Computed values

- orthorhombic TiAl2 (space group #65), (131) facet: RPBE ΔE_ads(NH) at the RPBE level -1.12 eV